{"compound": "near-interface oxygen vacancy in a-Al₂O₃/a-InGa₃Zn₂O₈", "system": "3.0 Å into the amorphous Al2O3 from interface 1, at a site bonded to 3 Al", "method": "HSE06", "remark": "one site in one model; one charge is only metastable; a nearby site is lower; a lower state of another sort isn't counted; a lower structure may be missing; this method missed its lab check; includes rebonding", "vertical CTL (+1 → +2) referenced to the VBM of a-InGa₃Zn₂O₈ [eV]": 1.00, "relaxation energy after the vertical transition from charge +1 to +2 [eV]": 2.08, "ΔQ = (Σ m_i ΔR_i²)^½ between charge states +2 and +1 [amu^½ Å]": 5.6}
{"compound": "near-interface oxygen vacancy in a-HfO₂/a-InGa₃Zn₂O₈", "system": "5.0 Å into the amorphous InGa3Zn2O8 from interface 2, at a site bonded to 2 Ga + 1 In", "method": "HSE06", "remark": "one site in one model; one charge is only metastable; a nearby site is lower; a lower state of another sort isn't counted; includes a wider rearrangement of the stack; not converged with the cell's size; a lower structure may be missing; this method missed its lab check; includes rebonding", "vertical CTL (+1 → +2) referenced to the VBM of a-InGa₃Zn₂O₈ [eV]": 1.26, "relaxation energy after the vertical transition from charge +1 to +2 [eV]": 3.04, "ΔQ = (Σ m_i ΔR_i²)^½ between charge states +2 and +1 [amu^½ Å]": 30.2}